{"formula": "TaAsO5", "sg": "P4/n", "xc": "PBEsol", "bulk modulus B [GPa]": 70}
{"formula": "Zn3Se2Te", "sg": "P3m1", "xc": "PBEsol", "bulk modulus B [GPa]": 59}
{"formula": "Y-Pt-In compound YPt4In", "sg": "F-43m", "xc": "PET-OMat-S (machine-learned potential)", "bulk modulus B [GPa]": 158}
{"formula": "W-Mo-Rh-Cu compound WMoRhCu", "sg": "Pmmm", "xc": "MACE-MPA-0 (machine-learned potential)", "bulk modulus B [GPa]": 288}
{"formula": "cesium tellurate", "sg": "I4/mmm", "xc": "PBEsol", "bulk modulus B [GPa]": 39}
{"formula": "calcium nickel silicide CaNiSi2", "sg": "P63/mmc", "xc": "MACE-MPA-0 (machine-learned potential)", "bulk modulus B [GPa]": 92}
{"formula": "Zr-Cu-Ga compound Zr6CuGa", "sg": "Pm-3", "xc": "PBEsol", "bulk modulus B [GPa]": 111}
{"formula": "RbPCl3F", "sg": "P1", "xc": "HSE06", "bulk modulus B [GPa]": 5}
{"formula": "Sr-Au compound Sr2Au", "sg": "I4/mmm", "xc": "SevenNet-l3i5 (machine-learned potential)", "bulk modulus B [GPa]": 26}
{"formula": "Sc4AuCu3", "sg": "P4/mmm", "xc": "PET-MAD-S 1.6 (machine-learned potential)", "bulk modulus B [GPa]": 86}
{"formula": "AlGeTe3", "sg": "C2/m", "xc": "rVV10", "bulk modulus B [GPa]": 28}
{"formula": "sodium iridium selenide NaIrSe2", "sg": "R-3m", "xc": "PET-OMat-S+D3(BJ) (machine-learned potential)", "bulk modulus B [GPa]": 68}